DFT results

Task: estimate the LDA result for the (111) surface of L12 Fe3Ni (Pm-3m) (6.0 Å film).
Answer: computed bandgap energy 0.00 eV

Q: What does PBE give for a Mg atom occupying a Ca lattice site (Mg_{Ca}) in Ca2SiCO6 (R32) (1 in 8)?
A: The ΔE_sub is 1.47 eV.

Task: estimate the PBE result for CsRbKScH6 (F-43m).
Answer: V/N 20.0 Å3/atom

Q: What does PBE+D3(BJ) give for a Cl atom occupying a S lattice site (Cl_{S}) (site 2 of 2) in ordered PtSSe0.5Te0.5 (P3m1) (1 in 8)?
A: The cell length a is 3.769 Å, the c is 9.617 Å, the ⟨dNN⟩ (dopant site, 3-fold coordination) is 2.582 Å and the relative change in mean atomic volume is 1.245 %.

Task: estimate the PET-MAD-S 1.6 (machine-learned potential) result for In2Al2As3Sb (Pm).
Answer: V/N 27.0 Å3/atom

Q: What does MS2 give for an ultrathin sheet of ordered BiBr0.5I2.5 (remark: doubtful)?
A: The electron affinity (EA) is 3.89 eV.

Q: What does PBE give for a (0001)-cut slab of Co (about 10 Å thick)?
A: The electron work function is 4.96 eV.

Task: estimate the PET-OMAD-S (machine-learned potential) result for WTaC2 (P-6).
Answer: V/N 11.4 Å3/atom